Simulation summary

crystal  symmetry  method  static permittivity
GaCsSiO₄  Pna2₁  r²SCAN  7.2